formula & system & theory & remark & result \\
\hline
a-HfO$_{2}$ with OH coverage of 6.7 nm⁻² & C atom (bonded to 2 H and 2 C; one of 2 alike) of intact adsorbed BuOH, adsorbed at an areal density of 0.84/nm² & r2SCAN ΔSCF on r2SCAN+rVV10 geometries & not checked against measurements; one small patch, and a learned potential made the glass & core-level C 1s binding-energy shift (relative to C bonded to 2 H and 2 C in gaseous BuOH, a mean over 2 such atoms) -0.82 eV; initial-state part of the C 1s shift (relative to C bonded to 2 H and 2 C in gaseous BuOH, a mean over 2 such atoms) 0.37 eV; final-state (screening) part of the C 1s shift (relative to C bonded to 2 H and 2 C in gaseous BuOH, a mean over 2 such atoms) -1.19 eV \\
clean Al(111) & band of the rock of CH3 bonded to N (mixed with the motion of the slab's own bonds; Al-N stretch of N bonded to Al and two C; the 4th highest in wavenumber of 4 such; one mode per cell) at the reacting site after the step SiMe3(NMe2) → SiMe3* + NMe2*, 1.1 nm² supercell & rev-vdW-DF2 & not checked against measurements; the product may have lower forms & infrared intensity (per cell, field normal to the surface) 0.7 km/mol \\